DFT results

* molybdenum oxytrichloride (space group P-421m): HSE06 calculated energy gap 2.39 eV
* Mn3Au (space group P4/mmm): r2SCAN calculated energy gap 0.00 eV
* Ti3SiO8 (space group C2/c): r²SCAN+U calculated energy gap 2.97 eV
* terbium trihydride (space group Pmma): r2SCAN (remark: 4f levels left out) calculated energy gap 1.21 eV
* titanium monosulfide (space group P-6m2): r2SCAN calculated energy gap 0.00 eV
* Sc3NbN4 (space group I4/mmm): r2SCAN calculated energy gap 0.00 eV
* CoPd5Pb3BiSe4 (space group P1): r2SCAN calculated energy gap 0.00 eV
* GaV4O8 (space group C2): r2SCAN calculated energy gap 0.53 eV
* indium bismuthide (space group P4/nmm): r2SCAN calculated energy gap 0.00 eV
* Ni5GeO4(BO3)2 (space group Pnma): r²SCAN+U calculated energy gap 3.43 eV
* AlBO2 (space group Pmmn): HSE06 calculated energy gap 2.59 eV
* Mg2Ga2O5 (space group C2): r2SCAN calculated energy gap 3.33 eV
* LaTiRuO6 (space group P312): HSE06 calculated energy gap 2.72 eV
* ZrRuO4 (space group P21212): HSE06 calculated energy gap 0.36 eV
* CuGa2AsSe2 (space group I-4m2): r2SCAN calculated energy gap 0.19 eV
* TaBF8 (space group P212121): r²SCAN+rVV10 calculated energy gap 6.25 eV
* Hg2S2O7 (space group P2): HSE06 calculated energy gap 4.31 eV
* calcium carbonate (space group P21/c): HSE06 calculated energy gap 7.61 eV
* SnNbF6 (space group I4/mmm): r²SCAN+rVV10 calculated energy gap 2.29 eV
* AgGeAsO6 (space group P312): HSE06 calculated energy gap 1.65 eV
* CaLa2ZrSe6 (space group C2/m): r2SCAN calculated energy gap 0.34 eV
* Si(BF4)2F2 (space group I-4m2): HSE06 calculated energy gap 10.60 eV
* Ga2SnO3 (space group P21): r²SCAN+rVV10 calculated energy gap 0.00 eV
* BaSrCu2S3 (space group P21): HSE06 calculated energy gap 1.83 eV